Simulation summary

When TiRhAs (space group P-62m, No. 189) is calculated with PBEsol, the lowest Γ-point phonon frequency excluding acoustic modes (imaginary reported as negative) is 79.10 cm⁻¹.
When Al5N2AsSb2 (space group R3m) is calculated with PET-OMAD-S (machine-learned potential), the lowest Γ-point phonon frequency excluding acoustic modes (imaginary reported as negative) is -44.43 cm⁻¹.
When PtPd2Cu (space group Cmmm, No. 65) is calculated with HSE06, the speed of sound (shear waves, polycrystal) is 2.164 km/s and the θ_D from elastic constants is 298.6 K.
We ran PBEsol on Ba2PdAgC (space group P4/mmm, No. 123) and found that its lowest Γ-point phonon frequency excluding acoustic modes (imaginary reported as negative) is 24.68 cm⁻¹.
We ran r2SCAN0 on CsGeSbCl6 (space group P312, No. 149) (at the lattice parameters of CsGeSbBr6) and found that its calculated E_g^dir is 4.513 eV.
We ran optB88-vdW on LaBrI2 (space group Cmcm, No. 63) (+1.5% biaxial strain parallel to (010)) and found that its V/N is 38 Å³/atom.
We ran BLYP on Mg6IrRh2Cu3 (space group C2/m, No. 12) (under 12 GPa pressure) and found that its density of electronic states g(E) within roughly 0.4 eV on either side of the Fermi level is 0.323 states/eV per atom.
We ran PET-OMat-S (machine-learned potential) on La3AuN3 (space group P4/mmm, No. 123) and found that its Voigt–Reuss–Hill shear modulus is 57.20 GPa, its Hill-averaged Young's modulus is 146.8 GPa, its C11 is 172.6 GPa, its C12 is 80.59 GPa, its C13 is 64.43 GPa and its C33 is 260.2 GPa.
We ran r2SCAN+SOC on YRuIrGa2 (space group I-4m2, No. 119) and found that its formation energy from the elements is -0.6 eV/atom.
When Ca2Mg3Pd2 (space group C2/m, No. 12) (+1% biaxial strain parallel to (001)) is calculated with r2SCAN+rVV10, the calculated band gap E_g is 0.0 eV.
We ran SevenNet-0+D3(BJ) (machine-learned potential) on In2AlP2As (space group Cm, No. 8) (under 1.5 GPa pressure) and found that its lowest Γ-point phonon frequency excluding acoustic modes (imaginary reported as negative) is 42.17 cm⁻¹.
We ran HSE06 on BaIrPdO6 (space group P312, No. 149) ((0001)-plane biaxial strain: -2.4%, cell clamped out of plane) and found that its net magnetization is 0.3 Bohr magnetons per atom.
We ran PBEsol on Cu2AuIn2 (space group P3m1, No. 156) (at the lattice parameters of Ni2AuIn2) and found that its electron-phonon resistivity at 300 K is 6 μΩ cm.
When Ag2Au2SnPbO4 (space group C2, No. 5) is calculated with SevenNet-l3i5 (machine-learned potential), the lowest Γ-point phonon frequency excluding acoustic modes (imaginary reported as negative) is 34.21 cm⁻¹.
When NbWMo2Si8 (space group P4/mmm) is calculated with r2SCAN+SOC, the density of electronic states g(E) within roughly 0.4 eV on either side of the Fermi level is 0.185 states/eV per atom.
We ran HSE06 on SnSi7 (space group Cm, No. 8) (-0.8% biaxial strain parallel to (001)) (remark: without LO-TO splitting) and found that its highest Γ-point phonon frequency is 523 cm⁻¹.